Calculated properties

Task: estimate the HSE06 hybrid DFT result for hexagonal CaPdO3 in #194 (at 12 GPa).
Answer: volume 11.5 Å³ per atom

Q: What does B3PW91 give for hexagonal Bi2Si3O9 in #176 ((10-10) biaxial strain, ε = +0.75%)?
A: The calculated band gap is 5.40 eV.